First-principles data

crystal & space group & method & average distance from the Os site to its 6 nearest neighbors [angstrom] \\
\hline
OsIrSe$_4$ & P2/m, #10 & rVV10 & 2.535 \\